Simulation summary

crystal; space group; case; method; remark; calculated band-gap energy [eV]; measured
HfTiOS; No. 186; -; HSE06; -; 0.0; -
Zr2SbS; No. 160; on the lattice of Ti2SbS; BLYP; -; 0.0; -
BaRh3B2; P6/mmm; -1% biaxial strain in the (0001) plane; HSE06; -; 0.0; -
La2PtAu; No. 123; -; TM; -; 0.0; -
wurtzite MgO; P63mc; -; BLYP; -; 3.8; MgO (rock-salt, Fm-3m): band gap = 7.8 eV (approximate)
Ag3Al; No. 221; on the lattice of Ag3In; MS-PBEl; -; 0.0; -
SrYNO; P4/mmm; on the lattice of CaYNO; HSE06; -; 1.0; -
PbCd3S4; Cm; +3% biaxial strain in the (100) plane, other dimensions held; r2SCANh; -; 1.8; -
BaGa2O4; No. 4; on the lattice of SrGa2O4; r2SCAN; -; 4.1; -
PtAu3; No. 12; +1.2% biaxial strain in the (001) plane; PBEsol; -; 0.0; -
WAg2Cu; No. 139; on the lattice of WRh2Cu; HSEsol; -; 0.0; -
Ta2VC3; No. 129; on the lattice of Ta2NbC3; WC; -; 0.0; -
Sn3Te2I2; C2/m; -; r2SCAN+rVV10; -; 0.8; -
Ga2Al4P3Bi3; P-4m2; -; HSE06; -; 0.6; -
BaTa2P2; I4/mmm; -; HSE06; -; 0.0; -
B6P; No. 166; at 5 GPa; HSEsol; doubtful: the k-points may have missed a band edge, or a crossing of bands; 3.4; B6P (R-3m) at ambient pressure: band gap = 3.3 eV (300 K, indirect)